Computed values

At the r²SCAN+rVV10 level, the (100) surface of LuCdAsSe [Pnma] shows an ionization energy of 5.50 eV.

At the r2SCAN meta-GGA level, Ce₆O₁₂U [No. 148] shows an energy of formation of -3.77 eV/atom.

At the r²SCAN+rVV10 level, Er₂RhSi₃(100) surface [No. 69] shows a work function of 2.45 eV.

According to r²SCAN+U, Ba₄CrFe₃O₃₂S₈ [No. 1] has a density of 3.81 g/cm³ and an energy above competing phases of 78 meV/atom.